Simulation summary

HSE06 hybrid DFT gives Mg2 S3 Se1 Zn2 (P3m1) (under biaxial strain of +1.6% in the (0001) plane) a calculated lowest direct bandgap of 3.068 eV.